Calculated properties

thermal-mode ALD of Ti5Si3, step 1 Ti(C6H6)2, step 2 SiH2I2, on the Ti5Si3(0001) growth surface with both Si and Ti in the terminating layer (doses: 10 Pa for 2 s then 100 Pa for 10 s, with 5 s purges) was studied in a mean-field microkinetic model on optB88-vdW//rev-vdW-DF2 (worse than guessing on published processes) (remark: this model missed its lab check; growth from the precursor alone may be false; the model has no sink for the precursor's carbon, so any that stays limits growth; etching; that may be false, as this functional puts deposition too far uphill; the amount may depend on the film's assumed reach; etching may be this functional's error), where its net Si growth per cycle (400 °C) equals -5.6 atoms/nm² and its net Ti growth per cycle (400 °C) equals -9.4 atoms/nm².